DFT results

DFT-r2SCAN predicts that the (101) face of GaZnZr$_{4}$ [#124] (8.2 Å thick film) has a mean distance to the nearest neighbour of 2.772 Å, a distance between the film's outermost nuclei of 6.752 Å and a shortest distance between two atoms of 2.562 Å.
DFT-PBEsol gives a (110) film of K2CuO2 (about 11 Å thick (on the ordered crystal's own axes), with Co for the outermost Cu) a mean distance to the nearest neighbour of 2.099 Å, a height between the outermost atoms of 8.216 Å and a distance from a replaced site to the nearest atom of the rest of the film of 1.707 Å.
DFT-r2SCAN gives the (001) surface of Ba2TaO4 [I4/mmm] (13.3 Å film) a mean distance to the nearest neighbour of 2.229 Å, a distance between the film's outermost nuclei of 10.84 Å and a shortest distance between two atoms of 1.953 Å.
DFT-r2SCAN predicts that the (100) face of PdTa [#129] (9.8 Å thick film) has a mean distance to the nearest neighbour of 2.671 Å, a distance between the film's outermost nuclei of 8.224 Å and a shortest distance between two atoms of 2.638 Å.
DFT-r2SCAN gives the (001) face of ordered Ta$_{0.8}$Nb$_{0.2}$ [#87] (11.5 Å thick film) a mean distance to the nearest neighbour of 2.784 Å, a distance between the film's outermost nuclei of 9.737 Å and a shortest distance between two atoms of 2.718 Å.
DFT-HSE06 gives the (010) face of AlCdCuS$_{3}$ [#8] (7.6 Å thick film) a mean distance to the nearest neighbour of 2.269 Å, a distance between the film's outermost nuclei of 6.364 Å and a shortest distance between two atoms of 2.171 Å.
DFT-r2SCAN gives the (010) face of AuCu$_{4}$ [#71] (5.3 Å thick film) a mean distance to the nearest neighbour of 2.506 Å, a distance between the film's outermost nuclei of 3.801 Å and a shortest distance between two atoms of 2.458 Å.
DFT-r2SCAN gives the (10-11) surface of LaCu2P2 [P-3m1] (12.1 Å film) a mean distance to the nearest neighbour of 2.440 Å, a distance between the film's outermost nuclei of 9.615 Å and a shortest distance between two atoms of 2.251 Å.
DFT-r2SCAN predicts that the (10$\bar{1}$1) face of Ba$_{3}$In$_{4}$Sr$_{2}$ [#164] (9.2 Å thick film) has a mean distance to the nearest neighbour of 3.396 Å, a distance between the film's outermost nuclei of 8.965 Å and a shortest distance between two atoms of 3.201 Å.
DFT-r2SCAN predicts that the (11$\bar{2}$0) face of CuIO$_{6}$Sr [#149] (5.1 Å thick film) has a mean distance to the nearest neighbour of 1.879 Å, a distance between the film's outermost nuclei of 4.024 Å and a shortest distance between two atoms of 1.754 Å.
DFT-r2SCAN predicts that the (100) face of CaSn$_{2}$Zn$_{2}$ [#139] (9.0 Å thick film) has a mean distance to the nearest neighbour of 2.735 Å, a distance between the film's outermost nuclei of 6.956 Å and a shortest distance between two atoms of 2.403 Å.
DFT-r2SCAN gives the (10$\bar{1}$0) face of Ga$_{3}$RuSr$_{2}$ [#194] (14.9 Å thick film) a mean distance to the nearest neighbour of 2.788 Å, a distance between the film's outermost nuclei of 13.55 Å and a shortest distance between two atoms of 2.528 Å.
DFT-r2SCAN gives the (001) surface of Nb2Mo [I4/mmm] (14.6 Å film) a mean distance to the nearest neighbour of 2.748 Å, a distance between the film's outermost nuclei of 12.84 Å and a shortest distance between two atoms of 2.706 Å.
HSE06+D3 gives an ultrathin sheet of F$_{2}$O$_{6}$P$_{2}$Sn [#147] (2-layer-thick film) a mean distance to the nearest neighbour of 1.559 Å, a height between the outermost atoms of 13.03 Å and a mean spacing of the layers of 6.781 Å.
DFT-r2SCAN predicts that the (11$\bar{2}$0) face of AlCNbZr [#187] (4.8 Å thick film) has a mean distance to the nearest neighbour of 2.276 Å, a distance between the film's outermost nuclei of 3.359 Å and a shortest distance between two atoms of 2.049 Å.
DFT-r2SCAN gives the (0001) face of Au$_{3}$Pd [#194] (9.4 Å thick film) a mean distance to the nearest neighbour of 2.847 Å, a distance between the film's outermost nuclei of 7.143 Å and a shortest distance between two atoms of 2.830 Å.